1. rhombohedral Hg1 Pb1 S2 [R-3m, #166]: LDA average volume per atom 22.1 Å³/atom